Simulation summary

According to DFT-LDA, the point defect As$_{\mathrm{Sb}}^{0}$ in a sheet of SbAsO$_{3}$ (30-atom cell, from the pure elements) (remark: doubtful: it includes the strain energy of another functional's geometry) has a defect formation energy of 0.3 eV.
According to r2SCAN+rVV10+SOC, Ge substituting for Pb (site 1 of 3) in Pb4Sn4Se3Te5 [Cm] (1 in 8) (remark: doubtful: it includes the strain energy of another functional's geometry) has a substitution energy of 0.9 eV.
At the r²SCAN level, the point defect V$_{\mathrm{Zr}}^{0}$ (site 2 of 3) in Zr$_{3}$Ta$_{2}$Ti$_{3}$Si$_{8}$ [#6] (32-atom cell) shows a mean radial displacement of the defect's first coordination shell (positive outward) of -0.066 angstrom and a maximum host-atom displacement of 0.115 angstrom.
At the optB88-vdW level, a neutral Ca-on-Sr antisite in SrCaRu2Ge2 [P4mm] (24-atom cell) shows a density of states N(E) averaged over approximately E$_{F}$ ± 0.4 eV of 0.426 states/eV per atom.